formula	system	theory	remark	result
an adlayer of CN on Al/Ir-terminated IrAl(110)	1.02 nm² cell	rev-vdW-DF2	not checked against measurements; at best metastable in rev-vdW-DF2; a forced packing, past saturation	mean formation energy per adsorbate (12.7 per nm², against CH4(g), NH3(g) and H2(g)) 3.25 eV
CN adlayer/HfSi(210) (Si-terminated, b < c < a)	surface cell area 1.07 nm²	r2SCAN+rVV10//rev-vdW-DF2	not checked against measurements; the surface itself rearranges	mean formation energy per adsorbate (6.5 per nm², against CH4(g), NH3(g) and H2(g)) 2.61 eV
adsorbed OH layer on Si-terminated h-MoSi2(10-11)	surface cell area 1.07 nm²	optB88-vdW//rev-vdW-DF2	not checked against measurements; the surface itself rearranges	mean formation energy per adsorbate (3.7 per nm², against H2O(g) and H2(g)) -1.20 eV; mean formation energy per adsorbate (7.5 per nm², against H2O(g) and H2(g)) -1.13 eV; mean formation energy per adsorbate (11.2 per nm², against H2O(g) and H2(g)) -1.14 eV; mean formation energy per adsorbate (13.1 per nm², against H2O(g) and H2(g)) -1.11 eV; mean formation energy per adsorbate (15.0 per nm², against H2O(g) and H2(g)) -1.08 eV
adlayer of tmm on Ru(0001)	1.02 nm² cell, tmm: trimethylenemethane	RPBE//rev-vdW-DF2	-	mean formation energy per adsorbate (1.0 per nm², against CH4(g) and H2(g)) 3.77 eV; mean formation energy per adsorbate (2.0 per nm², against CH4(g) and H2(g)) 3.94 eV; mean formation energy per adsorbate (2.9 per nm², against CH4(g) and H2(g)) 4.16 eV; mean formation energy per adsorbate (3.9 per nm², against CH4(g) and H2(g)) 4.61 eV
an adlayer of CHC on Ni/Si-terminated NiSi(111)	1.16 nm² cell	RPBE//rev-vdW-DF2	not checked against measurements; the surface itself rearranges	mean formation energy per adsorbate (10.4 per nm², against CH4(g) and H2(g)) 4.43 eV
an adlayer of CH3O on N/Ti-terminated TiN(100)	1.07 nm² cell	RPBE//rev-vdW-DF2	not checked against measurements; the surface itself rearranges; a forced packing, past saturation	mean formation energy per adsorbate (12.1 per nm², against CH4(g), H2O(g) and H2(g)) 1.77 eV
N/Al3Ta(110) adlayer system with atomic N on the Al termination	surface cell area 1.4 nm²	RPBE//rev-vdW-DF2	not checked against measurements; the surface itself rearranges; lies above a mixture of thinner and denser layers in rev-vdW-DF2	mean formation energy per adsorbate (4.3 per nm², against N2(g)) -0.41 eV; mean formation energy per adsorbate (6.5 per nm², against N2(g)) -0.37 eV
an adlayer of SiH on Ni-terminated δ-Ni2Si(100) (axes b < a < c)	1.05 nm² cell	optB88-vdW//rev-vdW-DF2	not checked against measurements; lies above a mixture of thinner and denser layers in rev-vdW-DF2	mean formation energy per adsorbate (3.8 per nm², against SiH4(g) and H2(g)) -0.81 eV; mean formation energy per adsorbate (5.7 per nm², against SiH4(g) and H2(g)) -0.79 eV